Crystal & Space group & Theory & Remark & Net moment [μB/atom] \\
\hline
GeSe & R-3m, rhombohedral & r2SCAN+rVV10 & - & 0.00 \\
MgO2Zn & I41/amd, tetragonal & r2SCAN & - & 0.00 \\
Co2Ir5Mn & Amm2, orthorhombic & r2SCAN & - & 0.00 \\
AlO5WY & Pbam, orthorhombic & r2SCAN & - & 0.00 \\
CaLaSb2 & R-3m, rhombohedral & r2SCAN & - & 0.00 \\
Au3C4Zr6 & P63/mmc, hexagonal & r2SCAN & the magnetic order is undecided & 0.05 \\
KSc21Te32 & P2/m & r2SCAN+rVV10 & - & 0.00 \\
Ni12SiZn3 & Im-3m, cubic & r2SCAN & - & 0.30 \\
Cs2H32Mg15 & C2/m, monoclinic & r2SCAN+rVV10 & - & 0.00 \\
HoVO4 & I41/a & r2SCAN & 4f moments left out & 0.00 \\
In4Mg & I4/mmm, tetragonal & r2SCAN+rVV10 & - & 0.00 \\
Bi2Na3O6 & P2/c, monoclinic & r2SCANh & - & 0.00 \\
Al25Co21Cu6Ge2 & Pmmm, orthorhombic & r2SCAN & the magnetic order is undecided & 0.23 \\
La2Pt6Si & P-3m1, trigonal & r2SCAN & - & 0.00 \\
Ce2AsO2 & I4/mmm & r2SCAN & the magnetic order is undecided & 0.00 \\
Ni5Sc4Si & P4/m, tetragonal & r2SCAN & - & 0.00 \\
B5Sc3Si & Imma, orthorhombic & r2SCAN & - & 0.00 \\
GeMg3Nd6Se14 & P3, trigonal & r2SCAN & 4f moments left out & 0.00 \\
BaIr2Si2 & I4/mmm, tetragonal & r2SCAN & - & 0.00 \\
F8Fe8Mg4O32S7Si & P1, triclinic & r2SCAN+U & - & 0.00 \\
CaCuFO4V & C2/c, monoclinic & r2SCAN & - & 0.00 \\
Ga4KPt3 & P4/mmm, tetragonal & r2SCAN & - & 0.00 \\
AlS3Si & R-3, rhombohedral & r2SCAN+rVV10 & - & 0.00 \\
Be3N2 & R-3c & r2SCAN & - & 0.00 \\